Simulation summary

We ran r²SCAN+rVV10 on triclinic C12H9BrClN3O4 (P-1, triclinic) and found that its mean atoms-in-molecules (AIM) basin volume for C is 9.6 Å³, its mean atoms-in-molecules (AIM) basin volume for H is 4.5 Å³, its mean atoms-in-molecules (AIM) basin volume for O is 17.0 Å³, its mean atoms-in-molecules (AIM) basin volume for N is 12.6 Å³, its mean atoms-in-molecules (AIM) basin volume for Br is 34.5 Å³ and its mean atoms-in-molecules (AIM) basin volume for Cl is 29.9 Å³.
We ran DFT (r2SCAN) on CaCuCrS3 (P21/m) and found that its mean atoms-in-molecules (AIM) basin volume for Ca is 13.3 Å³, its mean atoms-in-molecules (AIM) basin volume for Cu is 11.6 Å³, its mean atoms-in-molecules (AIM) basin volume for Cr is 9.8 Å³ and its mean atoms-in-molecules (AIM) basin volume for S is 24.3 Å³.